Computed values

Crystal & Space group & System & Functional & Remark & Result \\
\hline
LaRuSn & - & (001)-oriented slab, about 10 Å thick (on the ordered crystal's own axes), with Lu for the outermost La & HSE & - & density of states within about 0.2 eV of the Fermi level 0.438 states/eV per atom \\
(100)-oriented tetragonal CaGaIr$_2$Si surface & P4/nmm & 4.1 Å film & GGA-PBEsol & doubtful & density of states within about 0.2 eV of the Fermi level 0.495 states/eV per atom \\
(010)-oriented orthorhombic AgMo$_6$ surface & Fmmm & 11.0 Å film & r²SCAN & - & density of states within about 0.2 eV of the Fermi level 0.689 states/eV per atom \\
(100)-oriented tetragonal Cu$_2$LaP$_2$ surface & P4/nmm & 4.2 Å film & HSE & - & density of states within about 0.2 eV of the Fermi level 0.347 states/eV per atom \\
ZnNbF6 & R-3 & - & GGA-PBEsol & - & density of states within about 0.2 eV of the Fermi level 1.702 states/eV per atom; shear modulus (Hill average) 19.20 GPa; Young's modulus (Hill average) 42.76 GPa; elastic constant C11 36.63 GPa; elastic constant C12 -7.71 GPa; elastic constant C13 20.18 GPa \\
(101)-oriented tetragonal In$_2$PdSn$_4$Sr$_2$ surface & I4/mmm & 22.7 Å film & HSE & - & density of states within about 0.2 eV of the Fermi level 0.341 states/eV per atom \\
orthorhombic MoNbSe$_3$Te & Pmn2$_1$ & two-dimensional crystal, 1 layer & vdW-DF-cx & - & density of states within about 0.2 eV of the Fermi level 0.843 states/eV per atom \\
(110)-oriented cubic Al$_2$IrRh surface & Fm-3m & 10.5 Å film & r²SCAN & - & density of states within about 0.2 eV of the Fermi level 0.377 states/eV per atom \\
monoclinic Fe$_2$Ir & C2/m & - & GGA-PBEsol & doubtful: it relaxed to a cell whose proportions differ from the given one's by over 8% & density of states within about 0.2 eV of the Fermi level 1.125 states/eV per atom; spin polarisation near the Fermi level 4.21 %; largest spin moment on one atom 2.262 μB \\
(11-20)-oriented hexagonal NPdTi$_2$ surface & P6$_3$/mmc & 7.4 Å film & SG4 & - & density of states within about 0.2 eV of the Fermi level 0.771 states/eV per atom \\
Sr3NiAu & C2/m & (010) surface, 8.2 Å film & GGA-PBEsol & - & density of states within about 0.2 eV of the Fermi level 0.757 states/eV per atom \\
(101)-oriented tetragonal AgPdSn$_4$ surface & P4/mmm & 11.4 Å film & HSE & doubtful & density of states within about 0.2 eV of the Fermi level 0.379 states/eV per atom \\